interstitial C near the SiO2/4H-SiC interfaces on both polar faces, 2.1 Å into the amorphous SiO2 from interface 1, the Si face, (0001), of 4H-SiC against SiO2, bonded to 1 O at charge +2, bonded to 1 H + 1 O + 1 Si at charge -1 | r2SCAN (remark: one site in one model; its rebonding leaves an atom further out short of a bond; the defect moves or rebonds away from this site; its depth differs with its charge; the same calculation in HSE06 missed its lab check) | Hubbard U of the defect level, U_eff, with q = +1 as the middle charge state -0.97 eV